Within r2SCAN+rVV10, Ge2SeTe (Cm) is found to have a D_calc of 5.407 g/cm³, a mean nearest-neighbour distance of 2.639 Å, a lattice parameter a of 13.56 Å, a unit cell dimension b of 7.830 Å, a cell parameter along the c axis of 9.307 Å and a lattice angle β of the conventional cell of 119.0 °.

rhombohedral MnMoTi3V3 (R-3) was studied in r2SCAN meta-GGA, where its D_calc equals 6.396 g/cm³, its mean nearest-neighbour distance equals 2.431 Å, its lattice parameter a equals 6.662 Å, its cell parameter along the c axis equals 18.13 Å and its average distance from the Mn site to its 12 nearest neighbors equals 2.716 Å.

cubic Ir3Ru (Pm-3m) was studied in DFT (PBEsol), where its D_calc equals 20.27 g/cm³, its mean nearest-neighbour distance equals 2.698 Å, its lattice parameter a equals 3.815 Å and its average distance from the Ru site to its 12 nearest neighbors equals 2.698 Å.

trigonal Nb2Se8SnV (P3m1) was studied in rev-vdW-DF2, where its D_calc equals 6.010 g/cm³, its mean nearest-neighbour distance equals 2.612 Å, its lattice parameter a equals 3.559 Å, its cell parameter along the c axis equals 24.86 Å and its average distance from the Nb site to its 6 nearest neighbors equals 2.627 Å.

monoclinic In2S3Se3Zr2 (Pm) was studied in r2SCAN meta-GGA, where its D_calc equals 5.017 g/cm³, its mean nearest-neighbour distance equals 2.667 Å, its lattice parameter a equals 6.629 Å, its unit cell dimension b equals 6.420 Å, its cell parameter along the c axis equals 6.670 Å and its lattice angle β of the conventional cell equals 119.7 °.

YCsO2 (P63/mmc) was studied in HSE06 hybrid DFT, where its D_calc equals 5.131 g/cm³, its mean nearest-neighbour distance equals 2.410 Å, its lattice parameter a equals 3.547 Å, its cell parameter along the c axis equals 15.08 Å and its average distance from the Cs site to its 2 nearest neighbors equals 2.678 Å.

Within r2SCAN+rVV10, orthorhombic carbon diselenide (CSe2) (Cmce) is found to have a D_calc of 3.329 g/cm³, a mean nearest-neighbour distance of 1.694 Å, a lattice parameter a of 6.564 Å, a unit cell dimension b of 5.807 Å, a cell parameter along the c axis of 8.898 Å and a min. NN distance for C of 1.694 Å.

Within r2SCAN meta-GGA, rhombohedral Al4Ni2PtTa (R3m) is found to have a D_calc of 8.711 g/cm³, a mean nearest-neighbour distance of 2.469 Å, a lattice parameter a of 4.122 Å, a cell parameter along the c axis of 23.36 Å and an average distance from the Ta site to its 14 nearest neighbors of 2.892 Å.

NdGeSi (Cmcm) was studied in DFT (PBEsol), where its D_calc equals 6.278 g/cm³, its mean nearest-neighbour distance equals 2.689 Å, its lattice parameter a equals 3.963 Å, its unit cell dimension b equals 17.19 Å, its cell parameter along the c axis equals 3.804 Å and its average distance from the Nd site to its 10 nearest neighbors equals 3.088 Å.

Within HSE06 hybrid DFT, monoclinic O3SSi2 (Cc) (P1 configuration, 54% heteroatomic pairs) is found to have a D_calc of 2.327 g/cm³, a mean nearest-neighbour distance of 1.692 Å, a lattice parameter a of 9.168 Å, a unit cell dimension b of 5.403 Å, a cell parameter along the c axis of 8.625 Å and a lattice angle β of the conventional cell of 114.5 °.

Within HSE06 hybrid DFT, ZnSc4As4S (R3m) is found to have a D_calc of 3.570 g/cm³, a mean nearest-neighbour distance of 2.545 Å, a lattice parameter a of 4.213 Å, a cell parameter along the c axis of 52.37 Å and an average distance from the Sc site to its 4 nearest neighbors of 2.613 Å.

tetragonal Au3Cu4Si (P4/mmm) (under an applied pressure of 9 GPa) was studied in r2SCAN meta-GGA, where its D_calc equals 13.58 g/cm³, its mean nearest-neighbour distance equals 2.576 Å and its volume change equals -5.171 %.

Mo2CrTiN4 (P-3m1) was studied in r2SCAN meta-GGA, where its D_calc equals 7.641 g/cm³, its mean nearest-neighbour distance equals 2.116 Å, its lattice parameter a equals 2.835 Å, its cell parameter along the c axis equals 10.86 Å and its average distance from the Ti site to its 6 nearest neighbors equals 2.158 Å.

Within HSE06 hybrid DFT, hexagonal CaINSr (P-6m2) is found to have a D_calc of 4.490 g/cm³, a mean nearest-neighbour distance of 2.769 Å, a lattice parameter a of 3.899 Å, a cell parameter along the c axis of 15.09 Å and a min. NN distance for Ca of 2.542 Å.

Within r2SCAN meta-GGA, orthorhombic GaMnNO (Pca21) (remark: not the ground state) is found to have a D_calc of 5.184 g/cm³, a mean nearest-neighbour distance of 1.964 Å, a lattice parameter a of 5.683 Å, a unit cell dimension b of 6.607 Å, a cell parameter along the c axis of 5.278 Å and an average distance from the Mn site to its 4 nearest neighbors of 2.084 Å.

Within r2SCAN meta-GGA, monoclinic Al5Cu4Rh (C2/m) is found to have a D_calc of 5.875 g/cm³, a mean nearest-neighbour distance of 2.459 Å, a lattice parameter a of 12.08 Å, a unit cell dimension b of 4.031 Å, a cell parameter along the c axis of 6.793 Å and a lattice angle β of the conventional cell of 122.8 °.

Within DFT (PBEsol), tetragonal ordered In0.5Ga0.5Te (I4cm) is found to have a D_calc of 6.359 g/cm³, a mean nearest-neighbour distance of 2.818 Å, a lattice parameter a of 8.304 Å, a cell parameter along the c axis of 6.661 Å and a min. NN distance for Ga of 2.651 Å.

Within r2SCAN meta-GGA, cubic Ge3PbTe4 (Pm-3m) is found to have a D_calc of 6.701 g/cm³, a mean nearest-neighbour distance of 3.071 Å, a lattice parameter a of 6.143 Å and an average distance from the Ge site to its 6 nearest neighbors of 3.071 Å.

Within DFT (PBEsol), MoFe3B4 (Pm) is found to have a D_calc of 7.495 g/cm³, a mean nearest-neighbour distance of 1.975 Å, a lattice parameter a of 4.170 Å, a unit cell dimension b of 2.970 Å, a cell parameter along the c axis of 5.489 Å and a lattice angle β of the conventional cell of 91.25 °.

trigonal Nb2ScTa6 (P-3m1) was studied in r2SCAN meta-GGA, where its D_calc equals 13.07 g/cm³, its mean nearest-neighbour distance equals 2.812 Å, its lattice parameter a equals 4.704 Å, its cell parameter along the c axis equals 8.726 Å and its average distance from the Sc site to its 8 nearest neighbors equals 2.955 Å.

antiperovskite Ba3SnO (Pm-3m) (+3% uniaxial strain along [001]) was studied in r2SCAN meta-GGA, where its D_calc equals 5.469 g/cm³, its mean nearest-neighbour distance equals 2.960 Å, its shortest Ba nearest-neighbour distance equals 2.715 Å, its distance from Ba to its farthest first-shell neighbor equals 2.814 Å and its average lateral strain equals -0.634 %.

rhombohedral Al3In5P4Sb4 (R3m) was studied in r2SCAN meta-GGA, where its D_calc equals 4.667 g/cm³, its mean nearest-neighbour distance equals 2.560 Å, its lattice parameter a equals 4.299 Å, its cell parameter along the c axis equals 84.43 Å and its average distance from the P site to its 4 nearest neighbors equals 2.562 Å.

trigonal Al3AsInSb3 (P3m1) was studied in r2SCAN meta-GGA, where its D_calc equals 4.532 g/cm³, its mean nearest-neighbour distance equals 2.621 Å, its lattice parameter a equals 4.334 Å, its cell parameter along the c axis equals 14.33 Å and its average distance from the Sb site to its 4 nearest neighbors equals 2.701 Å.

Within r2SCAN meta-GGA, HfTa5Si4 (P4/m) is found to have a D_calc of 12.46 g/cm³, a mean nearest-neighbour distance of 2.544 Å, a lattice parameter a of 6.759 Å, a cell parameter along the c axis of 3.487 Å and an average distance from the Hf site to its 4 nearest neighbors of 2.676 Å.

Within r2SCAN+D3(BJ), monoclinic CuFSe (C2/m) (remark: doubtful) is found to have a D_calc of 5.508 g/cm³, a unit cell dimension b of 5.053 Å, a cell parameter along the c axis of 7.370 Å and a lattice angle β of the conventional cell of 90.16 °.

rhombohedral C3Hf3NV (R3m) was studied in r2SCAN meta-GGA, where its D_calc equals 11.59 g/cm³, its mean nearest-neighbour distance equals 2.217 Å, its lattice parameter a equals 3.203 Å, its cell parameter along the c axis equals 30.79 Å and its average distance from the Hf site to its 6 nearest neighbors equals 2.278 Å.

rhombohedral Cu3Pt5 (R-3m) was studied in r2SCAN meta-GGA, where its D_calc equals 17.16 g/cm³, its mean nearest-neighbour distance equals 2.699 Å, its lattice parameter a equals 5.449 Å, its cell parameter along the c axis equals 13.16 Å and its average distance from the Cu site to its 12 nearest neighbors equals 2.712 Å.

Within r2SCAN+D3(BJ), monoclinic S6SnTaV (Cm) is found to have a D_calc of 4.860 g/cm³, a mean nearest-neighbour distance of 2.427 Å, a lattice parameter a of 13.25 Å, a unit cell dimension b of 3.479 Å, a cell parameter along the c axis of 8.317 Å and a lattice angle β of the conventional cell of 104.6 °.

Within HSE06 hybrid DFT, monoclinic BaLi2SSe2SnTe (Cm) is found to have a D_calc of 4.343 g/cm³, a mean nearest-neighbour distance of 2.583 Å, a lattice parameter a of 8.824 Å, a unit cell dimension b of 9.937 Å, a cell parameter along the c axis of 6.655 Å and a lattice angle β of the conventional cell of 129.7 °.

NbW (P4/mmm) was studied in r2SCAN meta-GGA, where its D_calc equals 13.68 g/cm³, its mean nearest-neighbour distance equals 2.784 Å, its lattice parameter a equals 4.557 Å and its cell parameter along the c axis equals 6.473 Å.

NbTaInC (P-3m1) was studied in r2SCAN meta-GGA, where its D_calc equals 10.62 g/cm³, its mean nearest-neighbour distance equals 2.395 Å, its lattice parameter a equals 3.164 Å, its cell parameter along the c axis equals 14.45 Å and its average distance from the Ta site to its 3 nearest neighbors equals 2.183 Å.

tetragonal Nb9V (P4/mmm) was studied in r2SCAN meta-GGA, where its D_calc equals 8.397 g/cm³, its mean nearest-neighbour distance equals 2.826 Å, its lattice parameter a equals 3.282 Å, its cell parameter along the c axis equals 16.29 Å and its average distance from the V site to its 8 nearest neighbors equals 2.771 Å.